DFT results

compound; symmetry; method; result; measured
α-aluminium trifluoride; -; r²SCAN; "density ρ 3.25 g cm⁻³; energy above the convex hull of competing phases -3833 meV atom⁻¹; cohesive energy of the solid 5.43 eV per atom"; density 3.1 g/cm³ (trigonal), cohesive energy 2067.5 kJ/mol, or 5.3571 eV per atom (298.15 K, enthalpy of atomisation at 298 K)
As2O2S; P21/c; r²SCAN+rVV10; "density ρ 3.86 g cm⁻³; energy above the convex hull of competing phases 57 meV atom⁻¹; cohesive energy of the solid 3.85 eV per atom"; -
W3NaTe3; No. 176; r²SCAN+rVV10; "density ρ 9.22 g cm⁻³; energy above the convex hull of competing phases 13 meV atom⁻¹; cohesive energy of the solid 5.12 eV per atom; N(EF) 0.16 per eV per atom"; -
CdBi2Se2S2; No. 166; r²SCAN+D4; "density ρ 6.90 g cm⁻³; energy above the convex hull of competing phases 17 meV atom⁻¹"; -